{"compound": "Cs2SnHgBr6", "space_group": "R-3", "system": "(11-20) surface, 12.0 Å film", "method": "DFT-HSE06", "VBM depth below vacuum [eV]": 6.03}
{"compound": "HgSe(100) slab", "space_group": "Pmn2_1, No. 31", "system": "film thickness 15.8 Å", "method": "DFT-PBEsol", "VBM depth below vacuum [eV]": 4.94, "measured": "HgSe (F-43m): ionisation energy 5.8 eV (photoelectric threshold)"}
{"compound": "AlP3(0001) slab", "space_group": "R-3m, No. 166", "system": "film thickness 9.1 Å", "method": "HSE12", "VBM depth below vacuum [eV]": 6.23}
{"compound": "RbNaTlBi", "system": "(11-20) film, about 11 Å thick (on the ordered crystal's own axes), with In for the outermost Na", "method": "DFT-HSE06", "VBM depth below vacuum [eV]": 3.63}
{"compound": "Cd4PbTe5(100) slab", "space_group": "Imm2, No. 44", "system": "film thickness 6.9 Å", "method": "DFT-r2SCAN", "VBM depth below vacuum [eV]": 5.18}
{"compound": "Ga2In2S5Se(100) slab", "space_group": "C2, No. 5", "system": "film thickness 18.6 Å", "method": "DFT-PBEsol", "remark": "doubtful: the cells may differ in a second way, such as a distortion that only some of them made, so their differences needn't come from the stated change", "VBM depth below vacuum [eV]": 6.07}
{"compound": "CsNaPtAs2", "space_group": "Cmcm", "system": "(100) surface, 10.2 Å film", "method": "r2SCAN+D3(BJ)", "VBM depth below vacuum [eV]": 2.02}
{"compound": "Sn2PbSe2Te(11-20) slab", "space_group": "P3m1, No. 156", "system": "film thickness 8.6 Å", "method": "MS-B86bl", "VBM depth below vacuum [eV]": 4.50}
{"compound": "Mo3S2Se4", "system": "As atom occupying a S lattice site (AsS) (site 2 of 2) in a sheet, 16.7% As doping", "method": "HISS", "remark": "doubtful", "VBM depth below vacuum [eV]": 5.84}
{"compound": "Ba2GeBi2(010) slab", "space_group": "C2/m, No. 12", "system": "film thickness 9.2 Å", "method": "DFT-HSE06", "VBM depth below vacuum [eV]": 3.44}
{"compound": "InSc3N4(001) slab", "space_group": "Pmmn, No. 59", "system": "film thickness 12.7 Å", "method": "r2SCAN+D3(BJ)-ATM+SOC", "VBM depth below vacuum [eV]": 4.51}
{"compound": "scheelite VDyO4(001) slab", "system": "film thickness 5.6 Å", "method": "DFT-HSE06", "VBM depth below vacuum [eV]": 8.47}